DFT results

Crystal; Symmetry; Functional; Result
Cu2NiSiO5; C2/m; Boltzmann equation in r²SCAN+U; "wave-like tunneling fraction of the lattice thermal conductivity at 300 K from the Boltzmann transport equation with r2SCAN+U 5.41 %; mean fractional linewidth ⟨Γ/ω⟩ at T = 300 K from the r2SCAN+U phonon Boltzmann equation 2.27 %"
CuHgMn2O6; C2/m, monoclinic; Boltzmann equation in r²SCAN+U; "wave-like tunneling fraction of the lattice thermal conductivity at 300 K from the Boltzmann transport equation with r2SCAN+U 0.74 %; mean fractional linewidth ⟨Γ/ω⟩ at T = 300 K from the r2SCAN+U phonon Boltzmann equation 0.97 %"
CoTi2O2(PO4)2; P21/c, monoclinic; Boltzmann equation in r²SCAN+U; "wave-like tunneling fraction of the lattice thermal conductivity at 300 K from the Boltzmann transport equation with r2SCAN+U 12.69 %; mean fractional linewidth ⟨Γ/ω⟩ at T = 300 K from the r2SCAN+U phonon Boltzmann equation 1.79 %"
ZrGeO3; R-3, rhombohedral; Boltzmann equation in r²SCAN+U+rVV10; "wave-like tunneling fraction of the lattice thermal conductivity at 300 K from the Boltzmann transport equation with r2SCAN+U 4.88 %; smallest principal value of the lattice thermal conductivity tensor at 300 K from the Boltzmann transport equation with r²SCAN+U 2.21 W/(m K); κL,max/κL,min at 300 K from the r²SCAN+U phonon BTE 3.78; directionally averaged κL at 300 K (BTE, r2SCAN+U) 6.32 W/(m K)"
Fe2GeO5; P-1; Boltzmann equation in r²SCAN+U; "wave-like tunneling fraction of the lattice thermal conductivity at 300 K from the Boltzmann transport equation with r2SCAN+U 7.71 %; mean fractional linewidth ⟨Γ/ω⟩ at T = 300 K from the r2SCAN+U phonon Boltzmann equation 1.88 %"
β-CrPO4; Cmcm; Boltzmann equation in r²SCAN+U; "wave-like tunneling fraction of the lattice thermal conductivity at 300 K from the Boltzmann transport equation with r2SCAN+U 0.70 %; mean fractional linewidth ⟨Γ/ω⟩ at T = 300 K from the r2SCAN+U phonon Boltzmann equation 0.66 %"
BiFe(BO3)2; R-3, rhombohedral; Boltzmann equation in r²SCAN+U; "wave-like tunneling fraction of the lattice thermal conductivity at 300 K from the Boltzmann transport equation with r2SCAN+U 9.07 %; mode-averaged phonon linewidth normalized by frequency at 300 K in r2SCAN with a Hubbard U correction 2.4 %"
triclinic NiV2O6; -; Boltzmann equation in r²SCAN+U; "wave-like tunneling fraction of the lattice thermal conductivity at 300 K from the Boltzmann transport equation with r2SCAN+U 9.20 %; mode-averaged phonon linewidth normalized by frequency at 300 K in r2SCAN with a Hubbard U correction 1.7 %"